First-principles data

Calculations on Tl2CmP2S7 (C2/m) with r2SCAN+rVV10 yield a mean Tl Bader volume of 31.6 Å^3, an average Bader volume of Cm of 19.5 Å^3, a mean P Bader volume of 9.9 Å^3 and a mean S Bader volume of 28.0 Å^3.
With r2SCAN meta-GGA, we obtain for ZrCrAl4 (Pmma) an electronic density of states at the Fermi level N(EF) of 0.39 per eV per atom.